First-principles data

At the r²SCAN level, Fe2NiPt4In (Fmmm) shows an energy of formation of -0.35 eV per atom.
According to TPSS, Hf2Ti2P5 (C2/m) has an energy of formation of -1.01 eV per atom.
According to PET-MAD-S 1.6+D3(BJ) (machine-learned potential), HfSn2S5Se (Cm) has an energy of formation of -0.98 eV per atom.
According to HSE06+D3(BJ), W4ReS9Te (Cm) has an energy of formation of -0.80 eV per atom.
Measurements on Cu2SnTe3 (phase not stated) find a formation enthalpy of -118.7 kJ/mol (298 K, EMF). At the GGA-PBEsol level, Cu2SnTe3 (Imm2) shows an energy of formation of -0.09 eV per atom.
According to r²SCAN, MgLa3AlS7 (P6_3) has an energy of formation of -2.18 eV per atom.
At the GGA-PBEsol level, ordered Si2.5Ge0.5C2 (Imm2) shows an energy of formation of -0.01 eV per atom.
At the HSE level, Cd2Hg3S3Se2 (Imm2) shows an energy of formation of -0.47 eV per atom.
At the PET-OMAD-S (machine-learned potential) level, Hf2TiMoN2 (Amm2) shows an energy of formation of -1.22 eV per atom.
At the N12 level, RhAu3Cu4 (C2/m) (remark: doubtful: it includes the strain energy of another functional's geometry) shows an energy of formation of -0.04 eV per atom.
According to HSE, Li3Ag2Cu (Amm2) has an energy of formation of -0.10 eV per atom.
At the r²SCAN level, Al2Ga2Se3S2 (Cm) shows an energy of formation of -0.71 eV per atom.
According to GGA-PBEsol, In3Al3P2As4 (C222) has an energy of formation of -0.34 eV per atom.
According to HSE, CrPd4 (I4/m) (remark: not the ground state; doubtful: it includes the strain energy of another functional's geometry) has an energy of formation of -0.20 eV per atom.
At the rVV10 level, ordered Si0.25Ge0.75S2 (P1) shows an energy of formation of -0.50 eV per atom.
At the WC level, Ge4S2SeTe (P21/m) (remark: doubtful: it includes the strain energy of another functional's geometry) shows an energy of formation of -0.21 eV per atom.
At the MS1 level, MgHgSe2 (Cm) shows an energy of formation of -0.78 eV per atom.
According to GGA-PBEsol, LaYLu4N6 (C2) has an energy of formation of -1.76 eV per atom.
According to r2SCAN+SOC, AuInSb (P3m1) (remark: doubtful: it includes the strain energy of another functional's geometry) has an energy of formation of -0.10 eV per atom.
At the GGA-PBEsol level, Be3Zn4Te7 (R3m) shows an energy of formation of -0.35 eV per atom.
According to WC, MgLaPd2Al (P4/nmm) (remark: doubtful: it includes the strain energy of another functional's geometry) has an energy of formation of -0.73 eV per atom.
According to LDA, AgAsO3 (R-3) (remark: doubtful: it includes the strain energy of another functional's geometry) has an energy of formation of -1.17 eV per atom.
At the PET-OMAD-S (machine-learned potential) level, MgIrAgIn (F-43m) shows an energy of formation of -0.19 eV per atom.
According to r2SCAN+rVV10, a two-dimensional crystal of Sc2CF2 (P-3m1) (1 ML) (remark: doubtful: it includes the strain energy of another functional's geometry) has an energy of formation of -2.70 eV per atom.